Simulation summary

## rhombohedral CoZrAs in R3m, No. 160, wavelength: 633, thickness: 10
r2SCAN, for the best-conducting or the mean polarisation results
photon energy at which the interband ε2 reaches 1 for the best-conducting or the mean polarization: 0.37 eV